First-principles data

Formula & Functional & Remark & Thermochemical onset at 0 K [eV] \\
\hline
electron-impact dissociative attachment of HfH3 gas forming HfH2 and H⁻ & CCSD(T)//ωB97X-D3(BJ) & not checked against measurements & 2.40 \\
gas-phase dissociative ionization e⁻ + BMe(OiPr) → BMe + OiPr⁺ (rearranged) + 2 e⁻ & B2GP-PLYP-D3(BJ)//ωB97X-D3(BJ) & not checked against measurements & 10.46 \\